- clean (110)-oriented InAs surface, surface In atom (bonded to 3 As, and to F of the adsorbate; 0.4 Å below the adsorbate-free surface's top heavy atom) beside the adsorbed product of the step WF6 → WF5* + F*, areal coverage of 0.64 per square nanometer: r²SCAN+rVV10 (remark: the product may have lower forms) min. In-As bond distance 2.61 Å, In-As bond length (max) 2.82 Å, bond length between surface In and adsorbate F 1.98 Å
- clean (110)-oriented In₀.₅Ga₀.₅As surface, surface In atom (bonded to 3 As, and to Cl of the adsorbate; 0.3 Å below the adsorbate-free surface's top heavy atom) beside reacted Cl2 (split into Cl (on In) and Cl (on As)), areal coverage of 0.69 per square nanometer: r²SCAN+rVV10 (remark: the alloy is an ordered stand-in; other products may be lower) min. In-As bond distance 2.59 Å, In-As bond length (max) 2.77 Å, bond length between surface In and adsorbate Cl 2.38 Å